[HSE06 hybrid DFT] alpha-Al2O3, carbon–vacancy complex (C_Al–V_Al), charge -1, spin 1/2, about C1 symmetry, nucleus: O with 4 Al at 1.86 to 2.05 Å, 2.32 Å from the atom with the most spin: local p-channel spin population (PAW-sphere projection) = 0.107 electrons
[PBE0-D3(BJ)//ωB97X-D3(BJ)] gas-phase DI channel e⁻ + SnO(OH) → 2e⁻ + Sn(OH)⁺ + O (remark: not checked against measurements): thermodynamic threshold energy at 0 K = 10.25 eV
[detailed balance with unit sticking on rev-vdW-DF2] EtCpH adsorbed on Ni-terminated δ-Ni2Si(100) (axes b < a < c), EtCpH: 1-ethylcyclopentadiene (remark: this method missed its lab check on binding energies): log₁₀ of the desorption rate coefficient in s⁻¹ at 200 °C = -4.5, log₁₀ of the desorption rate coefficient in s⁻¹ at 300 °C = -0.5, log₁₀ of the desorption rate coefficient in s⁻¹ at 400 °C = 2.3
[HSE06 hybrid DFT] a-Al2O3/bixbyite In2O3(001), O atom (bonded to 4 Al at 1.75 to 2.05 Å; 4.6 Å into the amorphous Al2O3 from the interface) in a stack (remark: one small model of the interface): ground-state O partial charge from intrinsic atomic orbitals = -0.86 e
[r2SCAN+rVV10] initially bare Pt(111), after adsorbing 11.2 Cl per nm², 0.80 nm² cell (remark: a rebuilt layer, which a real surface needn't reach; from a provisional projection; r2SCAN+rVV10's magnetism here may be an artefact): arithmetic mean of the Cl-Pt ICOHP over added Cl atoms bonded to 2 Pt = -2.43 eV, mean Cl-Pt bond order (ICOBI) for added Cl bonded to 2 Pt = 0.36
[ωB97M-V//ωB97X-D3(BJ)] dissociation of BHI into BI and H in the gas phase (remark: not checked against measurements): BDE at 0 K = 2.85 eV
[DD-PBE0] interstitial O in non-crystalline In-Zn oxide of metal ratio In:Zn = 1:3, at a site where it rests at charge 0 as a peroxide ion, with O bonded to Zn at 1.98 Å, In at 2.18 Å, and O bonded to Zn at 1.94 Å, Zn at 2.08 Å, In at 2.27 Å (remark: a learned potential made the glass; not checked against measurements, and a related check on crystals missed; a single hole may be bound too weakly; one site in one model; includes a lasting rearrangement of the glass): effective electron–electron correlation energy U = -0.80 eV
[r2SCAN+rVV10] Si(111), with one H on each top Si atom, etch step (*Si)3SiF + HF(g) + NH3(g) → (*Si)2SiF2 + *SiH + NH3(g) (HF breaking the Si-Si back bond, with NH3 as the proton's relay), 1.15 nm² cell (remark: the saddle covers only a later part of the step): lower bound on the magnitude of the transition-state imaginary frequency = 1140 cm⁻¹